{"formula": "amorphous HfO2 bearing 6.7 OH groups per square nanometer", "case": "surface Hf atom (bonded to 7 O, and to Cl of the adsorbate; 3.6 Å below the adsorbate-free surface's top heavy atom) beside intact adsorbed WCl6, coverage 0.84 per nm²", "xc": "HSE06 ΔSCF on r2SCAN+rVV10 geometries", "remark": "its lab check passed, but had no case like this; one small patch, and a learned potential made the glass; its calibration, in a metal, may not carry over; at best metastable, as a reacted form is lower; a bond of the surface opens; less sure for a transition metal in a compound", "EB(Hf 4f7/2) (adsorbate-free surface E_vac = 0, calibrated to one experimental line) [eV]": 20.96}